Ta4C2SeS3 (Pm) was studied in LDA (remark: doubtful: it includes the strain energy of another functional's geometry), where its mixing enthalpy with respect to R-3m Ta₂CS₂ and R-3m Ta₂CSe₂ equals 0.012 meV atom⁻¹.